Formula; Space group; Case; Method; Average volume per atom [Å^3/atom]
NbWSe2S2; P-6m2; 4 + 4 superlattice; GFN1-xTB (tight binding); 17.5